Compound & Space group & System & Functional & Remark & Result \\
\hline
GaN in the flat-layer P6_3/mmc-type hexagonal structure (planarity imposed), with Be on 4.17% and Ti on 4.17% of cation sites & - & no applied stress, one SQS realization with cell contents Ga$_{44}$Be$_2$Ti$_2$N$_{48}$ & PBEsol & not checked against measurements & a lattice parameter 3.290 Å; unit-cell edge c 4.726 Å \\
amorphous oxide of In and Ga in the atomic ratio 1:2 & - & Ga atom (neighbours O at 1.85, 1.85, 1.85 and 1.87 Å; nearest metal Ga at 2.94 Å; 2.57 Å from the defect) at an O vacancy (charge +2; the missing O was bonded to 3 Ga; nearest metals Ga at 2.2 Å, Ga at 2.6 Å, Ga at 2.6 Å, Ga at 3.1 Å and Ga at 3.2 Å) & r2SCAN ΔSCF & not checked against measurements; a learned potential made the glass; includes a lasting rearrangement of the glass; without the cell's charged background, about 0.2 eV higher per unit of positive charge & gallium 2p core-level binding energy minus its mean value in the film without defects 0.53 eV \\
hafnium mononitride & Fm$\bar{3}$m, cubic & freestanding 0.9-nm-thick (100)-oriented thin film, 4-layer slab at 300 K, current in the [001] direction & PBEsol on rescaled r2SCAN geometries & not checked against measurements & width-normalized ballistic conductance at ΔE$_F$ = -0.2 eV 9.78 G₀/nm; width-normalized ballistic conductance at ΔE$_F$ = -0.1 eV 10.8 G₀/nm; width-normalized ballistic conductance at ΔE$_F$ = +0.1 eV 12.1 G₀/nm; width-normalized ballistic conductance at ΔE$_F$ = +0.2 eV 12.9 G₀/nm \\
Si(100)-(2×1), with one H on each dimer atom & - & reaction Si-H* + SiH3(NiPr2) → Si-NiPr2* + SiH4 (ligand's swap with surface hydrogen), 1.18 nm² cell & HSE06-D3(BJ)//r2SCAN+rVV10 & its k-points omit Γ, so the gap may be too wide & E$_{LUMO}$ of the reacted slab vs. vacuum (any gas-phase product removed) -2.92 eV \\
the aqueous cleavage of the Si-N bond of Si(NH2)2(OH)-NHSiH3 (a cluster model of silicon nitride) by HF2⁻ & - & 6 further explicit waters, etchant at 1 mol/L, associative path & LC-ωPBE-D3(BJ)/SMD//B3LYP-D4 & this method missed its lab check; probably overstates the barrier, as another protonated group would leave first; a lower path may exist; ωB97M-V's Si-N barriers are far below those from measured etch rates & ΔG‡ at 25 °C (maximum rise in G from the reactants or any prior minimum) 62.1 kJ/mol; lg(k/s⁻¹) per bond from Eyring theory at 25 °C and c(etchant) = 1 mol/L 1.9 \\
tetragonal (P42/nmc) Hf0.75Zr0.25O2 with Ca on 6.25% of the cation sites and compensating vacancies on 3.12% of the O sites & - & stress-free, one quasi-random Hf23Zr7Ca2O62 cell & r2SCAN+rVV10 & the tetragonal cell is distorted, and is tetragonal only on average & mean Born effective charge on Ca atoms 2.54 e; mean Born effective charge on Hf atoms 5.20 e; mean Born effective charge on Zr atoms 5.30 e; mean Born effective charge on O atoms -2.61 e \\
gallium(III) nitride & - & Sn at the Ga position complexed with F at the N position, lowest-energy configuration for each charge state & r2SCAN & the pair may not be bound; its two charges lie on unlike sites or axes; not checked against measurements & charge-state transition level (3+/1+) referenced to the VBM 0.70 eV; pressure coefficient of ε(+3/+1) − E$_V$ -13 meV/GPa; d[E$_C$ − ε(+3/+1)]/dP 48 meV/GPa \\
monoclinic gallium(III) oxide & - & Pt at the Ga position, charge 0, spin 1/2, on the Ga site with 6 O at a mean 2.00 Å, about C1 symmetry, nucleus: Ga with 6 O at 1.89 to 2.11 Å, 3.1 Å from the atom with the most spin & DD-PBE0 on HSE06 geometries & the isotropic part lacks core polarization & gallium-69 contact hyperfine constant -22.8 MHz; anisotropic part (A∥ − a$_{iso}$)/2 of the ⁶⁹Ga hyperfine interaction 0.59 MHz \\